First-principles data

Compound, Space group, System, Functional, Result
Ti6V6CrCu2, Fmmm, -, r2SCAN, density of states within about 0.4 eV of the Fermi level 1.262 states/eV per atom; energy of mixing from Ti2V2Cu and Ti2V2Cr in the I4/mmm structure 1.950 meV/atom
Nb2Rh9Zn, "P4/mmm, No. 123", "titanium-on-niobium substitution, 25% Ti-doped", TPSS, density of states within about 0.4 eV of the Fermi level 0.853 states/eV per atom